Simulation summary

Formula  Symmetry  Functional  PDOS(E_F) of barium 5d orbitals per eV per atom of Ba  PDOS(E_F) of gold 5d orbitals per eV per atom of Au  PDOS(E_F) of indium 5s orbitals per eV per atom of In  PDOS(E_F) of indium 5p orbitals per eV per atom of In
In8Au3Ba3  No. 71  r²SCAN  0.55  0.077  0.086  0.34